Formula	System	Functional	Remark	Initial-state contribution to the W 4f7/2 core-level shift relative to W bonded to 6 F in gas-phase WF₆ [eV]
bare InP(110)	W atom (in F5W; bonded to 5 F, and to P of the surface) of the adsorbed product of the step WF6 → WF5* + F*, coverage 0.68 per nm²	r²SCAN ΔSCF on r²SCAN+rVV10 geometries	not checked against measurements; the product may have lower forms; less sure for a transition metal in a compound	-1.49